Computed values

formula	space group	method	result
Cu2BeSiTe4	I-42m	r2SCAN+rVV10	elastic constant (C11) 88.7 GPa; elastic constant (C12) 48.3 GPa; elastic constant (C13) 48.1 GPa; elastic constant (C33) 91.8 GPa; elastic constant (C44) 41.9 GPa; elastic constant (C66) 41.5 GPa
Na3USn2Se6	C2/m	r2SCAN+rVV10 shifted to the HSE06 gap	refractive index at 589 nm (perpendicular to the ab plane) 2.78; refractive index at 589 nm (at 37° from b) 3.18; refractive index at 589 nm (at 37° from a) 3.23